Calculated properties

compound	symmetry	functional	remark	formation energy [eV/atom]
trigonal Mo2 S2 Se4 W1	P3m1, no. 156	rev-vdW-DF2	-	-0.8
tetragonal Co2 Si2 Ti1	I4/mmm, no. 139	MS1	-	-0.6
cubic Mo1 Ti1 V4	F-43m, no. 216	RPA@r2SCAN	-	0.0
ZrNbGaC	P-6m2	DFT (PBEsol)	-	-0.7
HfPo	P63/mmc	r2SCAN meta-GGA	-	0.0
monoclinic Ga2 S1 Se1 Te1	Pm, no. 6	r2SCAN+D3(BJ)	-	-0.6
CaAuAs	P4/nmm	r2SCAN+D3(BJ)	doubtful: it includes the strain energy of another functional's geometry	-0.8
orthorhombic Ag2 Mo1	Cmcm, no. 63	PET-OMat-S (machine-learned potential)	-	0.5
triclinic C2H9N5S7	P-1, no. 2	HSE06+D3(BJ)	doubtful: it includes the strain energy of another functional's geometry	0.1
Al4MnPd5	P4/mmm	SevenNet-l3i5 (machine-learned potential)	not the ground state; doubtful: it relaxed to a cell whose proportions differ from the given one's by over 8%	-0.8
TaTiW2Co8	P3m1	vdW-DF-cx	doubtful: it includes the strain energy of another functional's geometry	-0.2
rhombohedral Co1 Ir1 Pt2 Sc4	R-3m, no. 166	DFT (PBEsol)	-	-0.9
hexagonal Rh7 V1	P-6m2, no. 187	DFT (PBEsol)	-	-0.2
orthorhombic hydrogen iodide	Pnma, no. 62	DFT-LDA	-	-0.3
Rb2Ge2PAs	P3m1	r2SCAN meta-GGA	-	-0.3
monoclinic In1 La1 Na2 Se4	P2/m, no. 10	r2SCAN meta-GGA	-	-1.5
orthorhombic Ag1 H4 Tl3	Imm2, no. 44	PET-OMat-S (machine-learned potential)	-	0.3
orthorhombic Ag1 Al2 Li1 Se8 Sn2	Imm2, no. 44	AM05	doubtful: it includes the strain energy of another functional's geometry	-0.6
cubic Cr1 Ge1 Ir2	Fm-3m, no. 225	PET-OMat-S (machine-learned potential)	-	-0.1
trigonal Al1 As3 In3 N1	P3m1, no. 156	r2SCAN meta-GGA	-	-0.2
orthorhombic Au2 Cd1 Ge1 S4	Pmn21, no. 31	PET-OMat-S (machine-learned potential)	-	-0.2
trigonal K1 Sc1 Se2	P3m1, no. 156	DFT (PBEsol)	-	-1.5
monoclinic Br3 Cd1	C2, no. 5	DFT (PBEsol)	-	-0.8
γ-Nb4N3	I4/mmm	DFT (PBEsol)	-	-1.2
Cu2BaNb2O7	I4/mmm	MACE-MPA-0 (machine-learned potential)	-	-2.2
NbNi4Co	F-43m	r2SCAN meta-GGA	-	-0.2
triclinic Ba1 Cl5 I1 Li1 Sb1	P1, no. 1	HSE06 hybrid DFT	doubtful: it includes the strain energy of another functional's geometry	-1.6
rhombohedral Al4 Ir3 Pt1	R-3m, no. 166	r2SCAN+rVV10	doubtful: it includes the strain energy of another functional's geometry	-1.0
orthorhombic Au1 In2 Ni2 Pd1	Cmmm, no. 65	DFT-LDA	doubtful: it includes the strain energy of another functional's geometry	-0.1
orthorhombic Cl2 O2 Se1	Fdd2, no. 43	rev-vdW-DF2	-	-0.4
orthorhombic Au3 Ga2 Ni3	Pmmm, no. 47	HSE06 hybrid DFT	-	-0.2
MnRhNiGa	Pmmm	r2SCAN meta-GGA	-	-0.5